Computed values

Mo(CCHCHCHCHCH)(C6H6) (with cyclic CCHCHCHCHCH) adsorbed on the Mo(110) slab was studied in rev-vdW-DF2 (remark: this method missed its lab check), where its formation energy (against Mo(s), CH4(g) and H2(g)) equals 9.31 eV. N on C's site next to a vacancy of Si in 4H-SiC (P63mc) (4H polytype, charge -1, spin 1, on the hexagonal site of C and the quasi-cubic site of Si, about Cs symmetry, nucleus: Si with 4 C at 1.82 to 1.90 Å, 1.82 Å from the atom with the most spin, mean of 2 alike, the higher in isotropic coupling's size of 2 such) was studied in DD-PBE0 on HSE06 geometries (remark: the isotropic part lacks core polarization), where its isotropic ²⁹Si hyperfine coupling a equals 13.2 MHz and its axial ²⁹Si hyperfine coupling b (A∥ = a + 2b) equals -0.33 MHz. Within HSE06 on r²SCAN geometries, an O atom (bonded to 3 In and 1 Ga; 3.06 Å from the defect) at interstitial H (charge +1; as a hydroxyl; nearest metals Zn at 2.4 Å, Zn at 2.4 Å, In at 2.7 Å, In at 2.7 Å and In at 2.7 Å) in low-density a-InGaZnO4 (ρ = 5.24 g/cm³) (remark: such values missed their lab check; a learned potential made the glass) is found to have a quadrupole coupling C_Q of ¹⁷O of -2.49 MHz. the conversion of cyclo[CH2CH2CHCHCH] to cyclopentadiene and atomic hydrogen (all species adsorbed) on the aluminum/nickel-terminated (110) plane of NiAl was studied in rev-vdW-DF2 (remark: not checked against measurements), where its reaction energy (each species adsorbed separately) equals 0.01 eV. Within DFT-r2SCAN, an O atom (bonded to 2 In and 1 Ga; 3.60 Å from the defect) at an O vacancy holding one H (charge +1; as H on metal; the missing O was bonded to 3 In; nearest metals In at 2.1 Å, In at 2.2 Å, In at 2.3 Å, In at 3.5 Å and In at 3.8 Å) in amorphous In-Ga-Zn-O (In:Ga:Zn = 10:1:1) (remark: not checked against measurements; a learned potential made the glass; without the cell's charged background, about 0.2 eV higher per unit of positive charge; with the core hole its sign may differ) is found to have an initial-state O 1s binding-energy shift (relative to its element's mean in the defect-free film) of 0.25 eV and an initial-state O 1s binding-energy shift (relative to the same atom without the defect) of 0.08 eV. gaseous SnHEt3⁻ (doublet, anion of: triethylhydridotin) was studied in ωB97X-D3(BJ) (remark: the ion is at best metastable), where its Hirshfeld charge on the Sn atom equals 0.12 e, its Hirshfeld charge on the lone H on the central Sn equals -0.18 e, its least positive Hirshfeld charge on one ethyl ligand equals -0.34 e, its most positive Hirshfeld charge on one ethyl ligand equals -0.30 e, its Hirshfeld spin population on the Sn atom equals 0.50 and its Hirshfeld spin population on the lone H on the central Sn equals 0.19. Within r²SCAN-D4//ωB97X-D3(BJ), gaseous Ru(chd) (name: (1,3-cyclohexadiene)ruthenium) (remark: not checked against measurements) is found to have a vertical ionization energy of 6.15 eV, an adiabatic ionization energy of 6.05 eV, a vertical electron affinity of 0.45 eV, an adiabatic electron affinity of 0.50 eV and an anion vertical detachment energy of 0.48 eV. Ru(cyclo[C(C(CH3)2)CHCHC(CH3)CHCH]) adsorbed on Ru(10-11) was studied in rev-vdW-DF2, where its net Bader charge on the adsorbate equals -0.41 e, its work function change on adsorption (one adsorbate per 1.59 nm²) equals -0.96 eV and its highest harmonic wavenumber of the adsorbate equals 3084 cm-1. V_O in β-Ga2O3 (neutral defects on four-coordinate oxygen sites, 1 × 10^20 per cm³, orientationally averaged) was studied in HSE06 (partly with r²SCAN force constants) + T-matrix and Boltzmann transport (remark: the same calculation in r2SCAN missed its lab check; a lower structure may have been missed; this charge state may not be the stable one), where its lattice thermal conductivity at 300 K (free paths limited by boundaries to 20 nm) equals 5.02 W/(m K), its lattice thermal conductivity at 300 K (free paths limited by boundaries to 100 nm) equals 7.62 W/(m K) and its lattice thermal conductivity at 300 K (free paths limited by boundaries to 1000 nm) equals 11.2 W/(m K). Within DD-r²SCAN, the Hg_Hf defect in monoclinic HfO2 (spin-polarized, total moment 1 μB at charge state -1 and 0 μB at charge state -2) (remark: such values missed their lab check) is found to have a vertical emission energy if radiative (electron capture at charge -1) of 3.78 eV and a vertical photoionization energy (electron release from charge -2) of 5.61 eV. The reaction [C11H19O2]* + RuO4 → [C11H19O2]O2RuO2* at a full inhibitor layer of 2,2,6,6-tetramethyl-3,5-heptanedione (enol) (bound by Hthd + NH2* → C11H19O2* + NH3; 1.7 per nm²), less one molecule per cell, on amorphous Si3N4 with 4.3 NH2 and 4.3 NH per nm² (1.16 nm² cell) was studied in rev-vdW-DF2//r²SCAN+rVV10 (remark: not checked against measurements; its edge-sharing tetrahedra may be unusually reactive; one patch of a glass that a learned potential made; the reference layer relaxed to a lower form; the slab has a lower form), where its transition-state energy (relative to the separated reactants) equals -0.21 eV, its activation barrier (from the adsorbed state) equals 0.45 eV and its reaction energy (from the separated reactants to the adsorbed products) equals -1.14 eV. Within r²SCAN-D4//ωB97X-D3(BJ), the gas-phase dissociation GeMe(OMe)3 → GeMe(OMe)2 + OCH3 (remark: not checked against measurements) is found to have a bond dissociation energy at 0 K of 3.65 eV. Within DD-RSH-CAM, the Si_N defect in anosovite-type N5Ta3 (8f position, CN = 4 (Ta), average neighbour distance 2.12 Å) (remark: this charge state isn't settled) is found to have a distance from the Si atom to its nearest neighbour, N (charge +7) of 1.73 Å, a displacement of the Si atom from the lattice site (charge +7) of 1.89 Å, a distance from the Si atom to its nearest neighbour, N (charge +5) of 1.69 Å, a displacement of the Si atom from the lattice site (charge +5) of 2.81 Å, a distance from the Si atom to its nearest neighbour, N (charge +1) of 1.84 Å and a displacement of the Si atom from the lattice site (charge +1) of 2.28 Å. Within one-shot HSE06 on r²SCAN+rVV10 orbitals and geometries, a free-standing (-101) slab of monoclinic (P21/c) ZrO2 with 8 cation layers (with 1 adsorbed HF per face in a 35 Å² surface unit cell) (remark: not checked against measurements) is found to have a surface energy (mean of both faces, relative to the crystal and free HF at 0 K) of 0.28 J/m², an energy relative to the bulk monoclinic (P21/c) phase and free HF at 0 K of 77.3 meV per cation and an energy change from the bare film (per HF taken up, negative if favorable) of -2.401 eV. the gas-phase dissociative ionization e⁻ + MoO2Cl(NH2) → MoO2(NH2) + Cl⁺ + 2 e⁻ was studied in CCSD(T)//ωB97X-D3(BJ) (remark: not checked against measurements; some of this molecule's thresholds have a large triples correction), where its thermochemical threshold energy at 0 K equals 17.17 eV. the ligand redistribution WCl5(g) + AlH3(g) → WHCl4(g) + AlH2Cl(g) was studied in ωB97X-D3(BJ), where its W-Cl distance (reacting bond in the first reactant) equals 2.30 Å, its W-Cl Mayer bond order (reacting bond in the first reactant) equals 1.10, its Hirshfeld charge on the W in the first reactant equals 0.51 e, its Al-H distance (reacting bond in the second reactant) equals 1.59 Å, its Al-H Mayer bond order (reacting bond in the second reactant) equals 0.95 and its Hirshfeld charge on the Al in the second reactant equals 0.49 e.